Simulation summary

a-HfO2/a-In2O3 interface with a nearby oxygen vacancy, 1.3 Å from interface 1 on the amorphous In2O3 side
functional: TASK
remark: one site in one model; shallow levels aren't counted; a nearby site is lower; a lower state of another sort isn't counted; a lower structure may be missing
stable charge state across the a-In2O3 band gap: 2 e